According to ωB97M-V/C-PCM//B3LYP-D4, the aqueous cleavage of the Si-N bond of Si(NH2)2(OH)-NHSiH3 (a cluster model of silicon nitride) by HF with H3PO4 (3 further explicit waters, etchant at 1 mol/L, its parts already together, an alternative to the lowest path found, associative path) (remark: this method missed its lab check; ωB97M-V's Si-N barriers are far below those from measured etch rates) has a largest free energy barrier at 25 °C measured from the reactants or any preceding minimum of 79.7 kJ/mol.